At the HSE06 on r2SCAN geometries level, a Ga atom (bonded to 4 O at 1.82 to 1.96 Å) in amorphous InGaZnO_x (In/Ga/Zn molar ratio 1/4/1) (pristine structure from quench run 7) (remark: such values missed their lab check; a learned potential made the glass) shows a ⁷¹Ga quadrupole coupling constant (C_Q) of -26.8 MHz.
At the HSE06 on r2SCAN geometries level, a Ga atom (bonded to 5 O at 1.85 to 2.17 Å) in amorphous oxide of In and Ga in the atomic ratio 3:1 (pristine structure from quench run 8) (remark: such values missed their lab check; a learned potential made the glass; the sign means little, as η is near 1) shows a ⁷¹Ga quadrupole coupling constant (C_Q) of 14.5 MHz.
According to HSE06 on r2SCAN geometries, a Ga atom (bonded to 5 O at 1.86 to 2.02 Å) in amorphous form of Ga2O3 (pristine structure from quench run 6) (remark: such values missed their lab check; a learned potential made the glass) has a ⁷¹Ga quadrupole coupling constant (C_Q) of -12.3 MHz.
According to HSE06 on r2SCAN geometries, a Ga atom (bonded to 5 O; 3.87 Å from the defect) at interstitial H (charge +1; as a hydroxyl; nearest metals Ga at 2.4 Å, Ga at 2.5 Å, Ga at 2.9 Å, In at 3.0 Å and Ga at 3.1 Å) in amorphous oxide of In and Ga in the atomic ratio 1:5 (remark: such values missed their lab check; a learned potential made the glass; includes a lasting rearrangement of the glass) has a ⁷¹Ga quadrupole coupling constant (C_Q) of 10.2 MHz.
According to r²SCAN, a Ga atom (bonded to 4 O; 3.01 Å from the defect) at an O vacancy with one H 2.4 Å away (charge -1; as H on metal; the missing O was bonded to 1 In, 1 Ga and 2 Zn; the metals nearest to the vacant site are In at 1.7 Å, In at 1.9 Å, Ga at 2.5 Å, In at 2.5 Å and In at 3.4 Å) in amorphous InGaZnO_x (In/Ga/Zn molar ratio 3/2/1) (remark: such values missed their lab check; a learned potential made the glass; it may ionize in a larger cell; metals trap two of the electrons, and in HSE06 such forms are almost never as stable as charge +1) has a ⁷¹Ga quadrupole coupling constant (C_Q) of 14.9 MHz and an asymmetry parameter η of the electric field gradient tensor of 0.30.
According to LAK on r2SCAN geometries, a Ga atom (bonded to 5 O; 3.55 Å from the defect) at an O vacancy with one H 3.5 Å away (charge -1; as H on metal; the missing O was bonded to 2 Ga and 1 Zn; the metals nearest to the vacant site are Ga at 1.3 Å, Ga at 1.8 Å, Zn at 2.1 Å, Ga at 3.2 Å and Ga at 3.5 Å) in amorphous Ga-Zn oxide (Ga:Zn = 2:1) (remark: such values missed their lab check; a learned potential made the glass; metals trap two of the electrons) has a ⁷¹Ga quadrupole coupling constant (C_Q) of -23.7 MHz.
According to LAK on r2SCAN geometries, a Ga atom (bonded to 4 O; 3.24 Å from the defect) at interstitial H (charge -1; as a hydroxyl; nearest metals Ga at 2.3 Å, Ga at 2.6 Å, Ga at 2.7 Å, Zn at 3.0 Å and Ga at 3.2 Å) in amorphous oxide of Ga and Zn in the atomic ratio 5:1 (remark: such values missed their lab check; a learned potential made the glass; metals trap two of the electrons; includes a lasting rearrangement of the glass) has a ⁷¹Ga quadrupole coupling constant (C_Q) of 20.3 MHz.
At the r²SCAN level, a Ga atom (bonded to 4 O; 3.76 Å from the defect) at an O vacancy with one H 3.0 Å away (charge +1; as H on metal; the missing O was bonded to 2 In and 2 Ga; the metals nearest to the vacant site are In at 2.2 Å, Ga at 2.4 Å, Ga at 2.4 Å, In at 2.8 Å and Ga at 3.4 Å) in amorphous oxide of In and Ga in the atomic ratio 1:1 (remark: such values missed their lab check; a learned potential made the glass; the sign means little, as η is near 1) shows a ⁷¹Ga quadrupole coupling constant (C_Q) of 26.7 MHz and an asymmetry parameter η of the electric field gradient tensor of 0.91.
At the HSE06 on r2SCAN geometries level, a Ga atom (bonded to 4 O; 3.48 Å from the defect) at an O vacancy (charge 0; the missing O was bonded to 2 Ga and 1 Zn; nearest metals Ga at 1.2 Å, Ga at 1.7 Å, Zn at 2.7 Å, Ga at 3.1 Å and Zn at 3.3 Å) in amorphous oxide of Ga and Zn in the atomic ratio 1:1 (remark: such values missed their lab check; a learned potential made the glass) shows a ⁷¹Ga quadrupole coupling constant (C_Q) of 14.8 MHz.
According to r²SCAN, a Ga atom (bonded to 4 O; 2.70 Å from the defect) at an O vacancy holding one H (charge +1; as H on metal; the missing O was bonded to 1 Ga and 3 Zn; nearest metals Zn at 1.7 Å, Zn at 2.1 Å, Ga at 2.7 Å, Zn at 2.7 Å and Ga at 3.5 Å) in amorphous In-Ga-Zn oxide (In:Ga:Zn = 1:3:6) (remark: such values missed their lab check; a learned potential made the glass) has a ⁷¹Ga quadrupole coupling constant (C_Q) of 31.0 MHz and an asymmetry parameter η of the electric field gradient tensor of 0.46.
According to r²SCAN, a Ga atom (bonded to 4 O at 1.79 to 1.90 Å) in amorphous InGaZnO_x (In/Ga/Zn molar ratio 1/2/1) (pristine structure from quench run 8) (remark: such values missed their lab check; a learned potential made the glass) has a ⁷¹Ga quadrupole coupling constant (C_Q) of 11.1 MHz and an asymmetry parameter η of the electric field gradient tensor of 0.24.
At the r²SCAN level, a Ga atom (bonded to 4 O; 3.25 Å from the defect) at an O vacancy with one H 3.0 Å away (charge -1; as H on metal; the missing O was bonded to 2 Ga and 1 Zn; the metals nearest to the vacant site are Zn at 1.8 Å, In at 2.0 Å, In at 2.5 Å, Ga at 3.3 Å and Ga at 3.5 Å) in amorphous InGaZnO_x (In/Ga/Zn molar ratio 2/3/1) (remark: such values missed their lab check; a learned potential made the glass; metals trap two of the electrons, and in HSE06 such forms are almost never as stable as charge +1; includes a lasting rearrangement of the glass) shows a ⁷¹Ga quadrupole coupling constant (C_Q) of 20.1 MHz and an asymmetry parameter η of the electric field gradient tensor of 0.69.
At the r²SCAN level, a Ga atom (with a share of the trapped electrons; neighbours O at 1.84, 1.89 and 1.93 Å; nearest metal Ga at 2.44 Å; 1.74 Å from the defect) at an O vacancy holding one H (charge -1; as H on metal; the missing O was bonded to 2 Ga and 1 Zn; nearest metals Ga at 1.5 Å, Ga at 1.7 Å, Zn at 2.1 Å, Zn at 3.2 Å and Zn at 3.4 Å) in amorphous In-Ga-Zn oxide (In:Ga:Zn = 1:1:2) (remark: such values missed their lab check; a learned potential made the glass; metals trap two of the electrons, and in HSE06 such forms are almost never as stable as charge +1; the sign means little, as η is near 1) shows a ⁷¹Ga quadrupole coupling constant (C_Q) of 15.1 MHz and an asymmetry parameter η of the electric field gradient tensor of 0.85.
At the r²SCAN level, a Ga atom (bonded to 4 O at 1.81 to 1.86 Å) in amorphous oxide of In and Ga in the atomic ratio 1:2 (pristine structure from quench run 7) (remark: such values missed their lab check; a learned potential made the glass; the sign means little, as η is near 1) shows a ⁷¹Ga quadrupole coupling constant (C_Q) of -11.5 MHz and an asymmetry parameter η of the electric field gradient tensor of 0.99.
At the HSE06 on r2SCAN geometries level, a Ga atom (bonded to 4 O at 1.81 to 1.96 Å) in InGaZnO4 quenched into the amorphous state at 3 K ps⁻¹ (pristine structure from quench run 6) (remark: such values missed their lab check; a learned potential made the glass) shows a ⁷¹Ga quadrupole coupling constant (C_Q) of -27.3 MHz.
According to r²SCAN, a Ga atom (bonded to 4 O; 2.25 Å from the defect) at interstitial H (charge -1; as a hydroxyl; nearest metals Ga at 2.2 Å, Zn at 2.3 Å, In at 2.4 Å, In at 3.0 Å and In at 3.0 Å) in amorphous InGaZnO_x (In/Ga/Zn molar ratio 2/1/1) (remark: such values missed their lab check; a learned potential made the glass; it may ionize in a larger cell; metals trap two of the electrons, and in HSE06 such forms are almost never as stable as charge +1) has a ⁷¹Ga quadrupole coupling constant (C_Q) of 27.1 MHz and an asymmetry parameter η of the electric field gradient tensor of 0.35.
According to r²SCAN, a Ga atom (bonded to 4 O; 3.31 Å from the defect) at an O vacancy holding two H (charge 0; as two H on metals; the missing O was bonded to 4 In; nearest metals In at 2.1 Å, In at 2.2 Å, In at 2.4 Å, In at 2.6 Å and In at 3.8 Å) in amorphous InGaZnO_x (In/Ga/Zn molar ratio 3/1/1) (remark: such values missed their lab check; a learned potential made the glass; the structure isn't a minimum in HSE06; the sign means little, as η is near 1) has a ⁷¹Ga quadrupole coupling constant (C_Q) of 13.0 MHz and an asymmetry parameter η of the electric field gradient tensor of 0.90.
According to LAK on r2SCAN geometries, a Ga atom (with a share of the trapped electrons; neighbours O at 1.85, 1.87 and 1.90 Å; nearest metal In at 2.79 Å; 1.66 Å from the defect) at an O vacancy with one H 3.7 Å away (charge -1; as H on metal; the missing O was bonded to 4 In; the metals nearest to the vacant site are Ga at 1.7 Å, In at 1.7 Å, In at 1.8 Å, In at 3.2 Å and Zn at 3.6 Å) in amorphous In-Ga-Zn oxide (In:Ga:Zn = 4:1:1) (remark: such values missed their lab check; a learned potential made the glass; it may ionize in a larger cell; metals trap two of the electrons, and in HSE06 such forms are almost never as stable as charge +1; the sign means little, as η is near 1) has a ⁷¹Ga quadrupole coupling constant (C_Q) of -10.2 MHz and an asymmetry parameter η of the electric field gradient tensor of 0.93.
At the HSE06 on r2SCAN geometries level, a Ga atom (bonded to 5 O at 1.88 to 2.11 Å) in amorphous InGaZnO_x (In/Ga/Zn molar ratio 2/1/3) (pristine structure from quench run 3) (remark: such values missed their lab check; a learned potential made the glass) shows a ⁷¹Ga quadrupole coupling constant (C_Q) of -6.0 MHz.
According to HSE06 on r2SCAN geometries, a Ga atom (bonded to 4 O; 2.40 Å from the defect) at interstitial H (charge -1; as H on metal; nearest metals Ga at 1.6 Å, Ga at 2.4 Å, Zn at 3.0 Å, Zn at 3.2 Å and Zn at 3.3 Å) in amorphous Ga-Zn oxide (Ga:Zn = 1:2) (remark: such values missed their lab check; a learned potential made the glass; usually not the lowest form at this charge; includes a lasting rearrangement of the glass) has a ⁷¹Ga quadrupole coupling constant (C_Q) of 20.5 MHz.